Calculated properties

r²SCAN predicts that tetragonal NdPuZn<sub>2</sub>Sb<sub>2</sub>O<sub>2</sub> (P4mm) has a valence-band separation E<sub>v1</sub> − E<sub>v2</sub> within the VBM spin channel of 0.00 eV.
r2SCAN+rVV10 predicts that K3ScNp2Te6 (C2/m) has a valence-band separation E<sub>v1</sub> − E<sub>v2</sub> within the VBM spin channel of 0.10 eV.
r2SCAN+U predicts that triclinic BaTaV<sub>2</sub>O<sub>8</sub> (P1) has a valence-band separation E<sub>v1</sub> − E<sub>v2</sub> within the VBM spin channel of 2.50 eV.
r²SCAN predicts that trigonal Rb<sub>3</sub>Hg<sub>2</sub>F<sub>9</sub> (P-3m1) has a valence-band separation E<sub>v1</sub> − E<sub>v2</sub> within the VBM spin channel of 0.00 eV.
r2SCAN+U predicts that orthorhombic NiCrO<sub>4</sub> (Cmcm) has a valence-band separation E<sub>v1</sub> − E<sub>v2</sub> within the VBM spin channel of 0.02 eV.
r2SCAN+U predicts that trigonal NaCeMgBr<sub>6</sub> (P-31c) has a valence-band separation E<sub>v1</sub> − E<sub>v2</sub> within the VBM spin channel of 0.00 eV and a depth of the opposite-spin valence-band top below the VBM of 1.21 eV.
r2SCAN+U gives CoMnIO6 (P-31c) a valence-band separation E<sub>v1</sub> − E<sub>v2</sub> within the VBM spin channel of 0.00 eV.
r2SCAN+rVV10 gives olivine-type CaYbInS<sub>4</sub> a valence-band separation E<sub>v1</sub> − E<sub>v2</sub> within the VBM spin channel of 0.00 eV.
r²SCAN gives Rb2K3OsO6 (C2/m) a valence-band separation E<sub>v1</sub> − E<sub>v2</sub> within the VBM spin channel of 1.31 eV.
r2SCAN+U+rVV10 gives triclinic Fe(H<sub>3</sub>PO<sub>4</sub>)<sub>2</sub>(H<sub>2</sub>PO<sub>4</sub>)<sub>2</sub> (P-1) a valence-band separation E<sub>v1</sub> − E<sub>v2</sub> within the VBM spin channel of 2.35 eV and a depth of the opposite-spin valence-band top below the VBM of 1.46 eV.
r²SCAN predicts that monoclinic Ag<sub>2</sub>Mn<sub>2</sub>GeS<sub>6</sub> (C2/m) has a valence-band separation E<sub>v1</sub> − E<sub>v2</sub> within the VBM spin channel of 0.26 eV.
r²SCAN predicts that CuSbO3F (P-1) has a valence-band separation E<sub>v1</sub> − E<sub>v2</sub> within the VBM spin channel of 0.05 eV.
r2SCAN+rVV10 predicts that rhombohedral RuNa2KCl6 (#146) has a valence-band separation E<sub>v1</sub> − E<sub>v2</sub> within the VBM spin channel of 0.01 eV.
r2SCAN+U gives trigonal CoSnTeO<sub>6</sub> (P-31c) a valence-band separation E<sub>v1</sub> − E<sub>v2</sub> within the VBM spin channel of 0.04 eV.
r2SCAN+U+rVV10 gives monoclinic Rb<sub>2</sub>CoCl<sub>5</sub> (P2/m) a valence-band separation E<sub>v1</sub> − E<sub>v2</sub> within the VBM spin channel of 0.12 eV.
r2SCAN+U predicts that trigonal ScCrTeO<sub>6</sub> (P-31c) has a valence-band separation E<sub>v1</sub> − E<sub>v2</sub> within the VBM spin channel of 0.00 eV.
r2SCAN+U+rVV10 gives monoclinic Rb<sub>2</sub>LiVBr<sub>6</sub> (C2/m) a valence-band separation E<sub>v1</sub> − E<sub>v2</sub> within the VBM spin channel of 0.00 eV.
r2SCAN+U gives rhombohedral Na<sub>2</sub>CdMnCl<sub>6</sub> (R3) a valence-band separation E<sub>v1</sub> − E<sub>v2</sub> within the VBM spin channel of 0.15 eV.
r2SCAN+U gives trigonal SrFeRhO<sub>6</sub> (P312) a valence-band separation E<sub>v1</sub> − E<sub>v2</sub> within the VBM spin channel of 0.23 eV.
r2SCAN+U predicts that triclinic Co<sub>2</sub>(SO<sub>4</sub>)<sub>3</sub> (P-1) has a valence-band separation E<sub>v1</sub> − E<sub>v2</sub> within the VBM spin channel of 0.01 eV.
r2SCAN+U+rVV10 gives trigonal NaPuVCl<sub>6</sub> (P-31c) a valence-band separation E<sub>v1</sub> − E<sub>v2</sub> within the VBM spin channel of 0.09 eV and a depth of the opposite-spin valence-band top below the VBM of 0.08 eV.
r²SCAN gives CeOs4P12 (Im-3) a valence-band separation E<sub>v1</sub> − E<sub>v2</sub> within the VBM spin channel of 0.15 eV.
r²SCAN predicts that monoclinic RbAg<sub>2</sub>F<sub>4</sub> (C2/c) has a valence-band separation E<sub>v1</sub> − E<sub>v2</sub> within the VBM spin channel of 0.00 eV.
r2SCAN+U gives monoclinic Li<sub>5</sub>Ni<sub>5</sub>Sn<sub>2</sub>O<sub>12</sub> (C2) a valence-band separation E<sub>v1</sub> − E<sub>v2</sub> within the VBM spin channel of 0.06 eV.